DFT results

HSE predicts that Zn substituting for In in LaNiIn (space group P31m) (1 in 9) has a substitution energy of 0.55 eV.
GGA-PBEsol gives a Ga$_{Al}$ center in orthorhombic Al$_2$Fe$_5$Si (space group Fmmm) (substituted fraction x = 1/8) a substitution energy of 0.53 eV.
r2SCAN+D3(BJ) gives a P$_{As}$ center in trigonal Ti$_3$Zr$_3$SiAs$_2$ (space group P31m) (substituted fraction x = 1/6) a substitution energy of -0.41 eV.
MACE-MPA-0 (machine-learned potential) gives a Zr$_{Ti}$ center (12-fold site) in trigonal Ti$_2$As (space group P31m) (substituted fraction x = 1/18) a substitution energy of 0.56 eV.